Calculated properties

DFT-PBE gives ZnEuSiS4 (Ama2, orthorhombic) a magnetic moment of 1.0 μB/atom. DFT (r2SCAN) predicts that CaSrBaN2 (P3m1, trigonal) has a magnetic moment of 0.0 μB/atom. DFT (r2SCAN) predicts that CoVB2 (Pnma, orthorhombic) has a magnetic moment of 0.0 μB/atom. r²SCAN+rVV10 predicts that HoBS3 (P63/m) (remark: 4f moments left out) has a magnetic moment of 0.0 μB/atom. r²SCAN+rVV10 gives Au2SiS4 (P2/m, monoclinic) a magnetic moment of 0.0 μB/atom. DFT (r2SCAN) predicts that Pt4K2B (I4/mmm, tetragonal) has a magnetic moment of 0.0 μB/atom. DFT (r2SCAN) gives SnLa2S5 (Pbam, orthorhombic) a magnetic moment of 0.0 μB/atom. DFT (r2SCAN) gives AlMnLiAs2 (P-4m2, tetragonal) a magnetic moment of 0.0 μB/atom. LAK predicts that BeK4P2 (R-3m, rhombohedral) has a magnetic moment of 0.0 μB/atom. DFT (r2SCAN) predicts that CrMnS2 (P2, monoclinic) has a magnetic moment of 0.4 μB/atom. hybrid DFT (HSE06) gives MnRbP (P4/nmm, tetragonal) a magnetic moment of 0.0 μB/atom. DFT (r2SCAN) gives NaPdAs (I4/mmm) a magnetic moment of 0.0 μB/atom. DFT (r2SCAN) predicts that LaMnNi3Cu (P63/mmc) has a magnetic moment of 0.7 μB/atom. DFT (r2SCAN) predicts that W2TaC3 (P63/mmc, hexagonal) has a magnetic moment of 0.0 μB/atom. r²SCAN+rVV10 predicts that RbRu4O8 (I4/m) has a magnetic moment of 0.0 μB/atom. DFT (r2SCAN) predicts that Ba3CoFe2O9 (P63mc) has a magnetic moment of 0.0 μB/atom. DFT (r2SCAN) predicts that Cu2NdLi5 (Cmcm, orthorhombic) (remark: 4f moments left out) has a magnetic moment of 0.0 μB/atom. DFT (r2SCAN) gives ZrPdB (F-43m) a magnetic moment of 0.0 μB/atom. DFT (r2SCAN) gives CuRhSrP2 (P4/nmm, tetragonal) a magnetic moment of 0.0 μB/atom. r²SCAN+D4 predicts that P2NH3S2 (P1, triclinic) has a magnetic moment of 0.0 μB/atom. r²SCAN+U gives CoTlCl3 (R-3c, rhombohedral) a magnetic moment of 0.0 μB/atom. DFT (r2SCAN) gives TaK2CsS4 (Cmc21, orthorhombic) a magnetic moment of 0.0 μB/atom. DFT (r2SCAN) gives NiMg4SiH4 (P-42m, tetragonal) a magnetic moment of 0.0 μB/atom. r²SCAN+U gives CrAlCu2O4 (R-3m, rhombohedral) a magnetic moment of 0.0 μB/atom.